- gas-phase fragmentation of the TaOF3⁻ anion to TaF3⁻ and atomic oxygen: ωB97M-V//ωB97X-D3(BJ) (remark: not checked against measurements) ΔE_diss(0 K) 8.04 eV
- the gas-phase dissociative ionization e⁻ + InH2(PH3) → InH2 + PH3⁺ + 2 e⁻: r²SCAN-D4//ωB97X-D3(BJ) (remark: not checked against measurements) thermodynamic threshold energy at 0 K 10.07 eV
- InGaZnO4 in the amorphous state, Ga atom (bonded to 4 O; 3.54 Å from the defect) at an O vacancy holding two H (charge +2; as one H on metal and a hydroxyl; the missing O was bonded to 2 Ga and 1 Zn; nearest metals Ga at 1.8 Å, Ga at 1.9 Å, Zn at 2.5 Å, Zn at 3.9 Å and Ga at 3.9 Å): HSE06 on r²SCAN geometries (remark: such values missed their lab check; a learned potential made the glass) ⁷¹Ga quadrupolar coupling constant C_Q -8.9 MHz
- gaseous SiMe2(OMe), name: methoxodimethylsilicon: ωB97X-D3(BJ) min. Si-C distance (centre to ligand) 1.870 Å, longest Si–C distance from the central atom to a ligand 1.881 Å, Si–O distance 1.659 Å, bond angle ∠(C–Si–C) 111 deg, min ∠C-Si-O 105 deg, max. bond angle C-Si-O 110 deg